Computed values

SnAg2GeS4 (space group Pmn2_1, #31) by r2SCAN => electronic permittivity 7.93, ionic permittivity 7.48, refractive index 2.82, birefringence 0.683, reflectance below the gap 0.227, electronic polarisability 31.2 Å³ per formula unit